| Crystal | Space group | Method | Volume-specific absorption cross-section σ_abs/V of a small sphere in H₂O (400–700 nm) [μm²/μm³] | Volume-specific absorption cross-section σ_abs/V of a small sphere in H₂O (700–1350 nm) [μm²/μm³] |
|---|---|---|---|---|
| Ag12GaSn3 | No. 123 | r2SCAN | 21 | 1.7 |
| Nb5Mn4Fe | No. 123 | r2SCAN | 7.5 | 2.7 |
| Y5Ru4In | No. 123 | r2SCAN | 18 | 7.6 |
| SrTcMnP2 | No. 119 | r2SCAN | 19 | 6.6 |
| Y2MgCu2 | No. 15 | r2SCAN | 31 | 4.5 |
| MgFe5 | No. 216 | r2SCAN | 16 | 5.7 |
| IrPd2Ga8 | No. 12 | r2SCAN | 14 | 3.9 |
| PdAg4 | No. 12 | r2SCAN | 31 | 3.4 |
| Ta6Mo5Sn | No. 71 | r2SCAN | 9.9 | 3.7 |
| Ti2VCu | No. 123 | r2SCAN | 13 | 5.8 |
| TiNiCuZn | No. 216 | r2SCAN | 14 | 7.1 |
| La2PdAl4Ge2 | I4/mmm | r2SCAN | 11 | 5.8 |
| Ir2ZnIn | No. 123 | r2SCAN | 17 | 7.6 |
| SrAu2Ga | No. 166 | r2SCAN | 34 | 3.4 |
| Hf2Pd2Cu2InGa | P-4m2 | r2SCAN | 16 | 4.9 |
| Sc4Pd2PtAg | No. 166 | r2SCAN | 31 | 6.3 |
| TmH3 | P-3c1 | r2SCAN | 3.2 | 0.01 |
| Ba2PtIn6 | No. 164 | r2SCAN | 19 | 4.5 |
| LaAg2Si2 | No. 139 | r2SCAN | 14 | 7.8 |
| Sr2Ag9Zn6 | No. 191 | r2SCAN | 24 | 3.9 |
| Zr2Zn3 | No. 127 | r2SCAN | 17 | 4.2 |
| YAuIn2 | No. 123 | r2SCAN | 15 | 4.1 |
| V6RhAu | No. 200 | r2SCAN | 11 | 2.7 |
| AgSnIrS3 | Cmcm | r2SCAN | 9.1 | 2.1 |